r²SCAN+rVV10 predicts that a polar Pca2_1 Hf<sub>0.5</sub>Zr<sub>0.5</sub>O<sub>2</sub>(001) slab between the (0001) faces of two hafnium electrodes shorted together (8 cation planes thick, ordered alloy, hcp Hf strained to fit the film, abrupt single-domain model, polarization counted from cubic fluorite, polarized from bottom to top, with one O moved from the film's outermost layer into the electrode at the top interface, one per 79 Å², neutral cell) (remark: not checked against measurements; the electrode is strained by up to 5.1%) has a relaxed d<sub>min</sub>(vac–Zr) of 1.96 Å, a relaxed d<sub>min</sub>(vac–O) of 2.24 Å, a relaxed d<sub>min</sub>(vac–Hf) of 2.07 Å and a nearest Hf distance from the moved O, relaxed geometry of 2.19 Å.